Calculated properties

crystal; symmetry; functional; result
Al2AgCuTe4; No. 1; r²SCAN; cell volume per atom 29.2 A^3/atom
HfIn2C; No. 194; BEEF-vdW; "C33 164.3 GPa; C44 28.36 GPa; ν_H 0.343; v_L (polycrystal) 3.832 km s⁻¹; shear sound speed (polycrystalline) 1.874 km s⁻¹; θ_D^el 235.0 K"
CoRu4Hf5; No. 123; HSE06; density of states N(E) averaged over approximately E_F ± 0.2 eV 0.240 states/eV per atom
Sc2Ag; I4/mmm; PBEsol; cell volume per atom 21.1 A^3/atom